When a C atom (bonded to 2 C and O) of intact adsorbed hexafluoroacetylacetone (enol) on Mo(110), with half a layer of O in threefold hollows (2×1) (coverage 0.89 per nm²) is calculated with r2SCAN+rVV10 (remark: at best metastable, as a reacted form is lower), the minimum C–C bond length is 1.34 angstrom, the maximum C–C bond length is 1.51 angstrom, the carbon–oxygen bond length is 1.36 angstrom and the Δz above the uppermost heavy atom of the adsorbate-free surface is 1.6 angstrom.
We ran r2SCAN+rVV10 on a C atom (bonded to 3 C and Ru; one of 3 alike) of intact adsorbed (2,4-dimethylpentadienyl)(ethylcyclopentadienyl)ruthenium on monoclinic HfO2(-111) hydroxylated to 2.3 bridged and 2.3 terminal OH groups/nm² (surface concentration Γ = 0.76 nm⁻²) and found that its minimum C–C bond length is 1.43 angstrom, its maximum C–C bond length is 1.50 angstrom, its carbon–ruthenium bond length is 2.16 angstrom and its Δz above the uppermost heavy atom of the adsorbate-free surface is 2.9 angstrom.
When a C atom (bonded to 3 C, and to 2 Ru of the surface) of intact adsorbed benzaldehyde on Ru(0001), with a quarter layer of O in hcp hollows (2×2) (coverage 0.99 per nm²) is calculated with r2SCAN+rVV10 (remark: a bond of the surface opens), the minimum C–C bond length is 1.44 angstrom, the maximum C–C bond length is 1.52 angstrom, the shortest C–Ru bond length to the surface is 2.43 angstrom, the maximum C–Ru bond distance to the substrate is 2.55 angstrom and the Δz above the uppermost heavy atom of the adsorbate-free surface is 1.0 angstrom.
We ran r2SCAN+rVV10 on a C atom (in a molecule with no bond to the surface; bonded to 2 C and 2 Co) of intact adsorbed dicobalt hexacarbonyl tert-butylacetylene on amorphous SiO2 with 4.1 OH per nm² (coverage 0.69 per nm²) (remark: one small patch, and a learned potential made the glass; the surface is metastable, as it has a lower form) and found that its minimum C–C bond length is 1.35 angstrom, its maximum C–C bond length is 1.50 angstrom, its length of the shortest carbon–cobalt bond is 1.95 angstrom, its maximum bond distance r_max(C–Co) is 1.97 angstrom and its Δz above the uppermost heavy atom of the adsorbate-free surface is 0.5 angstrom.
We ran r2SCAN+rVV10 on a C atom (in C14H17Ru; bonded to 3 C and Ru; one of 2 alike) of the adsorbed product of the step Ru(EtCp)2 → C14H17Ru* + H* (Ru(EtCp)2 dissociates at a C-H bond of an ethyl's CH3) on bare (111)-oriented iridium surface (surface concentration Γ = 0.98 nm⁻²) (remark: the product may have lower forms) and found that its minimum C–C bond length is 1.42 angstrom, its maximum C–C bond length is 1.48 angstrom, its carbon–ruthenium bond length is 2.17 angstrom and its Δz above the uppermost heavy atom of the adsorbate-free surface is 3.2 angstrom.